We ran DFT-HSE06 on C on F's site in alpha-AlF3 (R-3c) and found that its shortest C–Al bond length, q = -3 is 1.96 Å and its C dopant offset from the lattice site at q = -3 is 1.01 Å.
When C(N) in ScAl7N8 (Cm) (ordered alloy, 4b site with 3 Al and 1 Sc nearest neighbors at an average distance of 1.91 Å) is calculated with DFT-HSE06, the shortest C–Al bond length, q = 0 is 1.94 Å and the C dopant offset from the lattice site at q = 0 is 0.09 Å.